Formula	Space group	System	Functional	Remark	Result
MoTaS4	Pmma	atomically thin sheet, 3 layers	rVV10	-	density of states within about 0.2 eV of the Fermi level 0.501 states/eV per atom
Ag9Ga2Sn	P4/mmm	-	LAK	doubtful	density of states within about 0.4 eV of the Fermi level 0.328 states/eV per atom
BiInO2	R-3m	-	r²SCAN+rVV10+SOC	-	density of states within about 0.4 eV of the Fermi level 0.135 states/eV per atom
NpNa4O5	I4/m	F dopant on an O site (F_O) (6-fold site), 1 in 15	PBEsol	-	net spin moment of the cell 4 μB; largest spin moment on one atom 1.209 μB